Computed values

crystal & symmetry & case & functional & remark & result \\
\hline
pristine (0001) facet of α-phase Al$_2$O$_3$ & - & surface Al atom (bonded to 3 O, and to N of the adsorbate; 0.5 Å above the adsorbate-free surface's top heavy atom) beside the adsorbed product of the step SiMe2(NMe2)2 → SiMe2(NMe2)* + NMe2*, coverage 0.73 per nm² & r²SCAN on r²SCAN+rVV10 geometries & the product may have lower forms & Bader charge of Al (ground state) 2.47 e; Bader charge of Al (with the core hole, counting its charge) 2.94 e \\
wurtzite AlN & P63mc & Tc on Al's site, charge 0 & r2SCAN meta-GGA & - & Bader charge of Al (one atom 4.6 Å from the defect's centre) 2.40 e \\
clean (110) surface of RuAl & - & surface Al atom (bonded to 6 Ru and 3 Al, and to 2 O and Ru of the adsorbate; 0.1 Å below the adsorbate-free surface's top heavy atom; one of 2 alike) beside intact adsorbed RuO4, coverage 1.00 per nm² & r²SCAN on r²SCAN+rVV10 geometries & partly dissociated, with a bond stretched by over 18%; at best metastable, as a reacted form is lower & Bader charge of Al (ground state) 2.14 e; Bader charge of Al (with the core hole, counting its charge) 1.26 e \\
clean (110) surface of NiAl & - & surface Al atom (bonded to 6 Ni and 2 Al, and to N of the adsorbate; 0.2 Å above the adsorbate-free surface's top heavy atom) beside intact adsorbed tBuNH2, coverage 1.08 per nm² & r²SCAN on r²SCAN+rVV10 geometries & - & Bader charge of Al (ground state) 1.74 e; Bader charge of Al (with the core hole, counting its charge) 0.34 e \\